Computed values

At the r2SCAN level, Y3Ga5SiO14 [P3] shows an electronic dielectric constant of 3.60, a lattice contribution to the static dielectric constant of 20.4, a RI of 1.90, a birefringence of 0.028, a reflectance in the transparent region below the gap of 0.096 and an electronic polarizability of 30.3 Å³ per formula unit.